| Compound | Symmetry | System | Functional | Remark | Result |
|---|---|---|---|---|---|
| ZnN6 | P21/c, monoclinic | biaxial ε_∥ = -1%, (001) plane | rVV10 | - | softest optical mode frequency at q = 0 (negative if unstable) 32.24 cm^-1 |
| NbInNa2O4 | I-42m, tetragonal | - | DD-RSH-CAM | - | calculated bandgap energy 4.54 eV |
| Ga5As2Sb3 | R-3m, rhombohedral | - | HSE12 | - | near-Fermi-level density of states (DOS, window half-width ≈ 0.2 eV) 0.355 states/eV per atom |
| SnTiZrS6 | P3m1, trigonal | +2% strain along the [11-20] axis, no transverse cell relaxation | HSE06+D3(BJ) | - | calculated bandgap energy 1.08 eV |
| Si3Se4 | C2/m, monoclinic | - | DFT-HSE06 | - | ΔE_f -0.04 eV per atom |
| Mn2Mg2SeTe3 | P-4m2, tetragonal | using the Mg2Zn2SeTe3 cell parameters | r2SCANh | - | magnetic moment per atom 1.25 Bohr magnetons per atom |
| ZrBaAs2O8 | C2/m, monoclinic | - | DFT-PBEsol | - | ΔE_f -2.24 eV per atom |
| ZnY2Sb4 | P-4m2, tetragonal | - | optPBE-vdW | - | near-Fermi-level density of states (DOS, window half-width ≈ 0.2 eV) 0.351 states/eV per atom |
| LaSi2NbO8 | I-4, tetragonal | - | DFT-PBEsol | - | ΔE_f -2.85 eV per atom |
| Li3Na3H4At2 | C222, orthorhombic | - | HISS | - | calculated bandgap energy 4.33 eV |
| Ba2SH2 | I4/mmm | - | vdW-DF3-opt2 | - | atomic volume 22.4 Å³ per atom |
| AgCuB2O4 | C2, monoclinic | - | vdW-DF3-opt2 | - | atomic volume 11.5 Å³ per atom |
| CuMo | Pmma, orthorhombic | using the MoPt cell parameters | HSE12s | - | near-Fermi-level density of states (DOS, window half-width ≈ 0.2 eV) 0.580 states/eV per atom; mean Fermi speed 4.763 10⁵ m/s |
| Cu2GaBS4 | I-4 | - | PBEsol+D3 | doubtful: it includes the strain energy of another functional's geometry | ΔE_f -0.59 eV per atom |
| GaMg2In3Pd6 | Cmmm, orthorhombic | - | rev-vdW-DF2 | - | near-Fermi-level density of states (DOS, window half-width ≈ 0.4 eV) 0.387 states/eV per atom |
| AgLaTe | P4/nmm, tetragonal | uniaxially strained by +0.75% along [100] | DFT-PBEsol | - | atomic volume 28.2 Å³ per atom |
| Ag2MgSiS4 | I-4, tetragonal | - | DFT-r2SCAN | - | electron effective mass 0.25 m_0 |
| In3Hg6Nb2Ta | Cmmm, orthorhombic | - | DFT-r2SCAN | - | density 11.59 g/cm3; mean NN distance 2.892 Å; c lattice constant 9.479 Å; average of the 12 shortest interatomic distances from the Hg site 3.235 Å |
| TiTeS2 | Pmn21, orthorhombic | - | r2SCAN+D3(BJ) | - | ΔE_f -1.04 eV per atom |
| BaLaPd2P2 | P-3m1 | at 3 GPa | DFT-r2SCAN | - | cell parameter a 4.210 Å; c lattice constant 8.617 Å; density 6.918 g/cm3; mean NN distance 2.696 Å; shortest Ba–X distance (X in the first shell) 3.327 Å; longest center-to-vertex distance in the Ba coordination polyhedron 3.379 Å |
| Zr4S5Te3 | P3m1, trigonal | - | r2SCAN+D3(BJ) | - | ΔE_f -1.55 eV per atom |
| NaGeSb | P63mc, hexagonal | - | DFT-r2SCAN | - | atomic volume 27.9 Å³ per atom |
| BiHgKF6 | P-6, hexagonal | - | DFT-r2SCAN | - | ΔE_f -2.39 eV per atom |
| GaRhRuHf | F-43m, cubic | - | WC | - | near-Fermi-level density of states (DOS, window half-width ≈ 0.2 eV) 0.096 states/eV per atom |